DFT results

bare W(110), reaction Mo(PhEt)2 → C16H19Mo* + H* (by C-H scission; Mo(PhEt)2 = bis(ethylbenzene)molybdenum) at a full inhibitor layer of acetic acid (bound by AcOH → C2H3O2* + ½ H2; 7.4 per nm²), 1.48 nm² cell / r2SCAN+rVV10 (remark: not checked against measurements; a structure isn't fully relaxed; from a constrained structure, not a true saddle; the inhibitors move aside, over an unknown barrier) / transition-state energy relative to the separated reactants: 4.38 eV / reaction barrier from the adsorbed state: 5.15 eV / ΔE‡ shift of the TS level by the inhibitor (inhibited − uninhibited, best site on each): 8.29 eV
bare Co(0001) surface, reaction Ru(EtCp)2 → Ru(EtCp)* + EtCp* (Ru(EtCp)2 = bis(ethylcyclopentadienyl)ruthenium), 0.84 nm² cell / RPBE//r2SCAN+rVV10 (remark: r2SCAN+rVV10 missed its lab check on barriers; a higher saddle may lie on the way; crowded by its periodic images) / transition-state energy relative to the separated reactants: 2.03 eV
bare Mo(110) surface, reaction Ru(tmm)(CO)3 → Ru(tmm)(CO)3* (between the inhibitors; Ru(tmm)(CO)3 = tricarbonyl(trimethylenemethane)ruthenium) at a full inhibitor layer of ethanol (bound by EtOH → C2H5O* + ½ H2; 5.9 per nm²), 1.54 nm² cell / rev-vdW-DF2//r2SCAN+rVV10 (remark: not checked against measurements; the inhibitors move aside, over an unknown barrier; the top may be a constrained point on the way into the layer) / transition-state energy relative to the separated reactants: 1.24 eV / reaction barrier from the adsorbed state: 1.60 eV
hydrogenated amorphous silicon carbide (SiC:H) with 42% H (modelled as Si40C44H60), reaction Si-Si + NH3 → Si-NH2 + H-Si of one molecule with one Si-Si bond, at one 2.39 Å bond picked for a low product, with the attacked Si bonded to 1 H, 2 C and 1 Si, and the leaving Si to 2 C and 2 Si at angles of 95°, 115° and 130° to the bond / rev-vdW-DF2 on r2SCAN+rVV10 geometries (remark: barely checked against measurements; the glass is a bond-switching model; other bonds change too; probably about 0.2 eV too low, to judge by coupled cluster on molecules) / energy of the transition state with respect to the separated reactants (free molecule and glass): 3.25 eV / barrier to reaction from the molecule's energetically most favourable state beside the bond: 3.27 eV